First-principles data

When a (010)-oriented surface of monoclinic Ba2BiSbO6 in C2/m (9.0 Å thick) is calculated with PBEsol, the ionization energy is 4.93 eV. When a (100)-oriented surface of tetragonal Fe2NiGa in I4/mmm (5.2 Å thick) is calculated with HSE06, the net magnetic moment is 1.60 μB/atom. We ran PBEsol on the (010) surface of V3W3Mo in P-1 (12.6 Å film) and found that its work function is 4.17 eV. We ran PBEsol on In substituting for Sn (In_Sn) in tetragonal SnGe9Si2 in P-4m2 (substituted fraction x = 1/4) and found that its substitution energy is 0.17 eV. We ran HSE06 on hexagonal Hf4SnC2Se in P-6m2 and found that its density of states within about 0.4 eV of the Fermi level is 0.249 states/eV per atom. We ran r2SCAN on a (110)-oriented surface of orthorhombic HfTiNbSi6 in Imm2 (6.9 Å thick) and found that its computed band gap is 0.00 eV. We ran PBEsol on a (010)-oriented surface of orthorhombic Mn2HfWO8 in Cmmm (3.5 Å thick) (remark: not the ground state) and found that its surface energy is 0.47 J/m2. We ran PBEsol on Pb substituting for Tl (Pb_Tl) in cubic MgTl2CoF6 in Fm-3m (substituted fraction x = 1/6) and found that its lattice constant a is 8.182 Å, its mean distance from the doped site to its 12 nearest neighbours is 2.767 Å and its change in volume per atom is 0.179 %.